Within r2SCAN+rVV10, a surface O atom (bonded to Hf, and to Si of the adsorbate; 0.2 Å above the adsorbate-free surface's top heavy atom) beside reacted SiBr4 (split into Br3Si (on O) and Br (on Hf)) on amorphous HfO2 with 6.7 OH per nm² (coverage 0.84 per nm²) (remark: one small patch, and a learned potential made the glass; other products may be lower) is found to have a d(O–Hf) of 2.04 angstrom and a r(O_surf–Si_ads) of 1.58 angstrom.